Calculated properties

non-crystalline InGaZnO₄ formed by cooling at 270 kelvin per picosecond, In atom (bonded to 5 O; 3.92 Å from the defect) at an O vacancy (charge 0; the missing O was bonded to 2 In and 1 Zn; nearest metals Zn at 1.7 Å, In at 1.9 Å, In at 2.4 Å, Zn at 2.9 Å and Zn at 3.1 Å) by LAK on r2SCAN geometries (remark: such values missed their lab check, which had only other elements; a learned potential made the glass) → ¹¹⁵In quadrupolar coupling constant C_Q -199 MHz